DFT results

crystal, space group, system, theory, calculated minimum direct band gap [eV]
tetragonal Ra₂TeF₂(1 0 1) slab, I4/mmm, film thickness 8.5 Å, HSEsol, 2.062
monoclinic Cu₂HfS₃(0 1 0) slab, P2₁/m, film thickness 7.3 Å, HISS, 2.631
Cd4HgSTe4, R3m, "(11-20) surface, 9.0 Å film", HISS, 2.214
trigonal YGaN₂, P3m1, -, HSEsol, 2.268